PBEsol+D3 run on LaAlO3 (C2/c), (001) surface, 11.3 Å film finished: surface energy = 1.00 J m⁻²
DFT (PBEsol) run on CaRuIrSi2(100) surface (#119), film thickness 4.1 Å finished: theoretical energy band gap = 0.00 eV
vdW-DF-cx run on ZrRh2(100) surface (#62), film thickness 11.1 Å finished: work function Φ = 4.05 eV
WC run on Zr3TaSe8, two-dimensional crystal finished: work function Φ = 5.13 eV